Calculations on the (110) face of trirutile Ta2VO6 with r2SCAN yield a surface energy γ of 1.15 J/m2.
With r²SCAN+rVV10, we obtain for Sc2Se2S [R-3m, #166] a mass per unit volume of 4.06 g/cm^3 and an atomisation energy per atom of 5.36 eV atom⁻¹.
Calculations on the thallium gallium arsenide TlGa15As16 [I-43m, #217] with r2SCAN yield a mass per unit volume of 5.49 g/cm^3, a ΔE vs. competing phases of 12 meV/atom and an atomisation energy per atom of 3.25 eV atom⁻¹.
Calculations on ordered AlAs0.5P0.5 [I-42d, #122] with r²SCAN+rVV10 yield a modulus of rigidity of 48 GPa and an elastic modulus (E) of 121 GPa.